- Zr2CuZn6, (0001) film, about 11 Å thick (on the ordered crystal's own axes), with Mg for the outermost Zn: hybrid DFT (HSE06) computed band gap 0.00 eV